Simulation summary

When the polar Pca2₁ phase of ZrO2 with 18.8 cat.% Sm and compensating vacancies on 4.69% of O sites (cell and ions relaxed to zero stress, single Zr26Sm6O61 SQS cell, single-domain state, 1 along the long axis, 3 along P measured from the fluorite phase) is calculated with HSE06 hybrid DFT (remark: not checked against measurements; the polar phase is strongly distorted), the d33 is 0.7 pm/V, the d31 is -1.9 pm/V, the d32 is -1.9 pm/V, the d15 is 1.8 pm/V, the d24 is 8.2 pm/V and the d33,f with in-plane substrate clamping, along c is -0.50 pm/V.